DFT results

Crystal  System  Theory  Remark  Lower limit of log10 of the uptake rate on W(110) over that on SiO2 (250 °C)  Lower limit of log10 of the uptake rate on W(110) over that on SiO2 (350 °C)  Upper limit of log10 of the uptake rate on W(110) over that on SiO2 (250 °C)  Upper limit of log10 of the uptake rate on W(110) over that on SiO2 (350 °C)
bare W(110) as against amorphous SiO2 with 4.1 × 10¹⁴ OH/cm²  initial uptake of HfCl4 after the inhibitor butyltrihydroxysilane (100 Pa; a full layer wherever it stays), precursor supplied at 10 Pa  transition-state theory on optB88-vdW//r2SCAN+rVV10 (no better than guessing on published processes)  r2SCAN+rVV10 missed its lab check on sticking probabilities; first steps on ideal surfaces, not a film's selectivity; one patch of a glass that a learned potential made; the limits are for a further step that takes 1 s or no time; the slab has a lower form; this approach missed its lab check on selectivity; uptake on SiO2 may be too high; uptake on W(110) is rough  -34.3  -29.7  -17.9  -15.8